DD-PBE0 on HSE06 geometries predicts that Ca on Zr's site next to a vacancy of O in monoclinic ZrO2 [P21/c] (charge +1, spin 1/2, on the O site with 3 Zr at a mean 2.09 Å, about C1 symmetry, nucleus: Ca with 6 O at 2.21 to 2.33 Å, part of the defect, 2.27 Å from the atom with the most spin) (remark: this charge is never the stable one; the isotropic part lacks core polarization) has an A_iso(⁴³Ca) of 2.04 MHz and an anisotropic ⁴³Ca hyperfine constant b (A∥ = a + 2b) of -0.66 MHz. PBEsol on HSE06 geometries gives a substitutional Ca impurity at the Ga site (Ca(Ga)) in beta-gallium(III) oxide [C2/m] (charge +1, spin 1, on the Ga site with 6 O at a mean 2.00 Å, about C1 symmetry, nucleus: Ca with 6 O at 2.16 to 2.31 Å, part of the defect, 2.31 Å from the atom with the most spin) (remark: the isotropic part lacks core polarization) an A_iso(⁴³Ca) of 1.52 MHz and an anisotropic ⁴³Ca hyperfine constant b (A∥ = a + 2b) of -0.12 MHz. DD-PBE0 on HSE06 geometries predicts that the Cu-Ca pair (Cu(i)–Ca(Hf)) in m-hafnia (charge +2, spin 1/2, about C1 symmetry, nucleus: Ca with 7 O at 2.18 to 2.39 Å and 1 Cu at 2.56 Å, part of the defect, 2.37 Å from the atom with the most spin) (remark: the isotropic part lacks core polarization) has an A_iso(⁴³Ca) of -2.60 MHz and an anisotropic ⁴³Ca hyperfine constant b (A∥ = a + 2b) of -1.40 MHz. DD-PBE0 on HSE06 geometries gives Ca on Al's site next to Ge on Al's site in wurtzite AlN [P63mc] (charge +1, spin 1/2, about C1 symmetry, nucleus: Ca with 5 N at 2.17 to 2.90 Å, part of the defect, 2.21 Å from the atom with the most spin) (remark: the isotropic part lacks core polarization) an A_iso(⁴³Ca) of -19.1 MHz and an anisotropic ⁴³Ca hyperfine constant b (A∥ = a + 2b) of -8.31 MHz. PBEsol on HSE06 geometries gives the Ca-Be pair (Ca(Ga)–Be(Ga)) in gallium(III) nitride (charge -1, spin 1/2, about C1 symmetry, nucleus: Ca with 4 N at 2.20 to 2.25 Å, part of the defect, 2.25 Å from the atom with the most spin) (remark: the isotropic part lacks core polarization) an A_iso(⁴³Ca) of -3.13 MHz and an anisotropic ⁴³Ca hyperfine constant b (A∥ = a + 2b) of -6.39 MHz.